{"formula": "Ga_Si defect near the interface between amorphous SiO2 and the amorphous InGaZnO4 beneath it", "case": "0.1 Å from interface 1 in a-SiO2, coordinated by 4 O", "xc": "hybrid DFT (HSE06)", "remark": "one site in one model; involves a charge at which the stack's own anions bond to each other; not converged with the cell's size; this method missed its lab check", "defect level (+1/0) above EV of a-InGaZnO4 [eV]": 0.16, "E_CBM(a-InGaZnO4) − ε(+1/0) [eV]": 2.47, "defect level (+1/0) above EV of a-SiO2 [eV]": 0.54, "E_CBM(a-SiO2) − ε(+1/0) [eV]": 6.93}
{"formula": "interstitial N near the a-Al2O3/a-InGaZnO4 interface", "case": "1.1 Å into the amorphous InGaZnO4 from interface 1, bonded to 1 Ga + 2 O at charge +3, bonded to 1 Al + 1 Ga + 1 O + 1 Zn at charge -1", "xc": "TASK", "remark": "one site in one model; the glass itself may hold the carrier; the same calculation in HSE06 missed its lab check", "defect level (+1/0) above EV of a-InGaZnO4 [eV]": 1.56, "defect level (0/-1) above EV of a-InGaZnO4 [eV]": 2.11}